{"formula": "a-InGaZnO₄ (cooling rate 3 K/ps)", "case": "Ga atom (bonded to 4 O; 2.64 Å from the defect) at an O vacancy (charge +2; the missing O was bonded to 1 In, 1 Ga and 2 Zn; nearest metals Zn at 2.1 Å, In at 2.2 Å, Zn at 2.3 Å, Ga at 2.6 Å and Ga at 3.6 Å)", "xc": "LAK on r²SCAN geometries", "remark": "such values missed their lab check; a learned potential made the glass; includes a lasting rearrangement of the glass; the sign means little, as η is near 1", "quadrupole coupling C_Q of ⁷¹Ga [MHz]": 20.6}
{"formula": "silanol-terminated SiO₂ (α-cristobalite, (101) face) with 4.9 single ≡Si–OH sites per nm²", "case": "O atom (in C4H11O2Si; bonded to H and Si; accepting an H bond from O, donating an H bond to O) of the adsorbed product of the step O-Si(nPr)(OMe)2* + H2O → O-Si(nPr)(OH)(OMe)* + MeOH (earlier: Si(nPr)(OMe)3 binds at O-H and loses OMe as MeOH), surface concentration Γ = 0.61 nm⁻²", "xc": "HSE06 ΔSCF on r²SCAN+rVV10 geometries", "remark": "not checked against measurements; the product may have lower forms", "core-level O 1s binding-energy shift (relative to O bonded to 2 H in gaseous H2O) [eV]": -1.59}